Calculated properties

r2SCAN+U predicts that Tl2GaPuBr6 (P21/c) has a nearest-neighbour Pu–Br distance of 2.87 Å, a nearest-neighbour Ga–Br distance of 3.09 Å and a nearest-neighbour Tl–Br distance of 3.28 Å.